DFT results

the reaction Mo(OH)* + H* → Mo* + H2O* on Mo(111) by rev-vdW-DF2 (remark: this method puts whole depositions too far uphill) => reaction energy (each species adsorbed separately) 1.39 eV
N₂(ads) → 2 N(ads) on Ru(101̄1) by rev-vdW-DF2 (remark: not checked against measurements) => reaction energy (each species adsorbed separately) -1.42 eV
amorphous SiO2 with 4.1 OH per nm², reaction O-[C6H15Si]* + MoCl5 → O-MoCl4* + [C6H15Si]Cl at a full inhibitor layer of butyl(dimethylamino)dimethylsilane (bound by SiMe2(nBu)(NMe2) + H* → SiC6H15* + C2H7N; 2.1 per nm²), 1.45 nm² cell by r2SCAN+rVV10 (remark: not checked against measurements; one patch of a glass that a learned potential made; the slab has a lower form) => reaction energy (from the separated reactants to the adsorbed products) 0.60 eV
*CH₃CO + *O → *CH₂CO + *OH on Ir(111) by r2SCAN+rVV10//rev-vdW-DF2 (remark: not checked against measurements) => reaction energy (each species adsorbed separately) 0.41 eV